Simulation summary

We ran r2SCAN on L12 scandium trialuminide in No. 221 and found that its interband ε2 (0.5 eV) is 2.8, its interband ε2 (0.75 eV) is 8.3, its interband ε2 (1 eV) is 14, its interband ε2 (1.25 eV) is 16, its interband ε2 (1.5 eV) is 17 and its interband ε2 (2 eV) is 35.
We ran r2SCAN on SnGa₄Zn₃Ca₂ in No. 115 and found that its interband ε2 (3 eV) is 22 and its interband ε2 (5 eV) is 5.7.
We ran r2SCAN on Ni₂YP₂ in No. 129 and found that its interband ε2 (3 eV) is 12 and its interband ε2 (5 eV) is 9.0.
We ran r2SCAN on Al₄Zn in No. 166 and found that its interband ε2 (3 eV) is 7.9 and its interband ε2 (5 eV) is 1.4.
We ran r2SCAN on IrFe₈ in No. 139 and found that its interband ε2 (3 eV) is 16 and its interband ε2 (5 eV) is 6.7.
We ran r2SCAN on Sn₂Rh₂Ba in No. 139 and found that its interband ε2 (3 eV) is 7.7 and its interband ε2 (5 eV) is 5.2.
We ran r2SCAN on NbIr in Pmma and found that its interband ε2 (0.5 eV) is 139, its interband ε2 (0.75 eV) is 69, its interband ε2 (1 eV) is 38, its interband ε2 (1.25 eV) is 27, its interband ε2 (1.5 eV) is 24 and its interband ε2 (2 eV) is 25.
We ran r2SCAN on Ga₃PdSr₄ in No. 25 and found that its interband ε2 (3 eV) is 6.5 and its interband ε2 (5 eV) is 4.0.